First-principles data

When Mo3PtS7Te (P3m1) is calculated with LDA, the formation energy is -0.7 eV/atom.

We ran HSE03 on orthorhombic GaAgSc (Imm2) and found that its computed band gap is 0.0 eV.